Calculated properties

With RPBE, we obtain for migration of S along a Σ3 [1-10](111) symmetric tilt grain boundary in fcc-Ir (remark: the same calculation in r2SCAN missed its lab check) a relative stability of substitutional S (energy above the lowest-energy S state there) of 0.00 eV and an excess energy of the S_Ir–V_Ir defect complex over the most favorable S state there of 0.42 eV.
With DFT (r2SCAN), we obtain for diffusion of S along the (20-21)[1-210] symmetric tilt GB in hcp Ru (remark: this method missed its lab check) a relative stability of substitutional S (energy above the lowest-energy S state there) of 0.00 eV, an excess energy of the S_Ru–V_Ru defect complex over the most favorable S state there of 0.68 eV and an excess energy of interstitial or interstitialcy S over the most favorable S state there of 0.98 eV.